{"formula": "monoclinic La(SeO₃)F", "sg": "#14", "xc": "r2SCAN meta-GGA", "stiffness coefficient c46 [GPa]": -5.1}